First-principles data

r²SCAN predicts that the CsCl-type RuAl(110) / 12.7 N atoms per nm² / CsCl-type RuAl(110) junction (listed from the bottom up, close-packed rows parallel) (remark: this method missed its lab check; an idealized interface; it has moments that may be an artifact; a lower structure may exist) has a W_sep,min of 3.06 J m-2.